Computed values

With HSE06+SOC, we obtain for electrons in LaAsS (space group Pnma) a highest power factor over relaxation time (300 K) of 11 ×10¹⁰ W/(m K² s), a highest power factor over relaxation time (600 K) of 21 ×10¹⁰ W/(m K² s) and a highest power factor over relaxation time (900 K) of 40 ×10¹⁰ W/(m K² s). With HSE06+SOC, we obtain for holes in CdAl4O7 (space group C2/c) a highest power factor over relaxation time (300 K) of 14 ×10¹⁰ W/(m K² s), a highest power factor over relaxation time (600 K) of 18 ×10¹⁰ W/(m K² s) and a highest power factor over relaxation time (900 K) of 20 ×10¹⁰ W/(m K² s). Calculations on electrons in Tl2SnAs2S6 (space group P-3) with r2SCAN+SOC yield a highest power factor over relaxation time (300 K) of 2.7 ×10¹⁰ W/(m K² s), a highest power factor over relaxation time (600 K) of 7.6 ×10¹⁰ W/(m K² s) and a highest power factor over relaxation time (900 K) of 14 ×10¹⁰ W/(m K² s). Calculations on n-type conduction in changchengite (BiIrS) with HSE06+SOC yield a highest power factor over relaxation time (300 K) of 22 ×10¹⁰ W/(m K² s), a highest power factor over relaxation time (600 K) of 56 ×10¹⁰ W/(m K² s) and a highest power factor over relaxation time (900 K) of 81 ×10¹⁰ W/(m K² s).